Computed values

Formula  Space group  System  Method  Result
HfZrC$_2$ (10$\bar{1}$0) surface  R$\bar{3}$m  film 3.8 angstroms in thickness  GGA-PBE  calculated smallest direct gap 0.503 eV
TiMoN$_2$  P$\bar{6}$m2  substitutional oxygen impurity at the nitrogen site, 1 out of 18  GGA-PBEsol  near-Fermi-level density of states (DOS, window half-width ≈ 0.4 eV) 0.527 states/eV per atom